First-principles data

Compound; Symmetry; System; experiment; Theory; Remark; Result
α-lithium oxide; -; -; formation enthalpy = -599 kJ/mol (298 K); DFT-r2SCAN; -; formation energy from the elements -1.98 eV atom⁻¹
HfMoO5; P21/c; -; -; r²SCAN+rVV10; -; calculated band gap 3.40 eV
FeV2O4; I41/amd; (110) surface; -; DFT-r2SCAN; -; surface energy 1.33 J/m2
O6RuTiY; P-31c; -; -; DFT-r2SCAN; -; total magnetic moment per atom 0.00 μB/atom
(2 1 2)-oriented AgF24Hg6InO4Si4 surface; P1; -; -; DFT-r2SCAN; may be polar; surface energy 0.38 J/m2
Mn2S3V; R-3m; -; -; r²SCAN+rVV10; -; formation energy from the elements -1.17 eV atom⁻¹
MnO6Os2; P-31m; -; -; r²SCAN+U; -; "mass density 8.70 g cm⁻³; energy relative to the most stable decomposition products 72 meV per atom"
SrSnO2; Pbca; -; -; DFT-r2SCAN; -; formation energy from the elements -2.28 eV atom⁻¹